{"compound": "trigonal elemental selenium", "space_group": "#154", "system": "(10-10) in-plane biaxial strain of -3.6%", "method": "PBE+D3", "energy relative to the unstrained cell [meV/atom]": 12.26, "mean in-plane stress, positive in tension [GPa]": -2.052}
{"compound": "ordered Sc0.5In0.5N", "space_group": "#166", "system": "uniaxial strain ∥ [0001]: +3%, transverse dimensions constant", "method": "PET-MAD-S 1.6 (machine-learned potential)", "energy relative to the unstrained cell [meV/atom]": 12.80, "uniaxial stress, positive in tension [GPa]": 11.18}